First-principles data

Within r2SCAN meta-GGA, WAl5 (space group R32) (+3.6% [1-100] uniaxial strain, lateral dimensions fixed) (remark: without LO-TO splitting) is found to have a highest zone-center phonon of 401 cm⁻¹.
Within r2SCAN meta-GGA, BaPbSSe (space group R3m) (remark: without LO-TO splitting) is found to have a highest zone-center phonon of 196 cm⁻¹.
Mg2SnSiN4 (space group I-42m) was studied in r2SCAN meta-GGA (remark: without LO-TO splitting), where its highest zone-center phonon equals 780 cm⁻¹.
Within DFT (PBEsol), BaZnGe (space group P6_3/mmc) (remark: without LO-TO splitting) is found to have a highest zone-center phonon of 193 cm⁻¹.
Within r2SCAN meta-GGA, SrCaMg4Si2Sn2 (space group Amm2) (with the lattice vectors of SrCaMg4Ga2Sn2) (remark: without LO-TO splitting) is found to have a highest zone-center phonon of 302 cm⁻¹.
CsSnFBr2 (space group P2_1/m) (pressure: 1.5 GPa) was studied in HSE03+SOC (remark: without LO-TO splitting), where its highest zone-center phonon equals 445 cm⁻¹.
Within DFT (PBEsol), Ag3PdCu2Sn2 (space group Amm2) (remark: without LO-TO splitting) is found to have a highest zone-center phonon of 185 cm⁻¹.
Within DFT (PBEsol), SrPbC4N4S4 (space group C2) (remark: without LO-TO splitting) is found to have a highest zone-center phonon of 2039 cm⁻¹.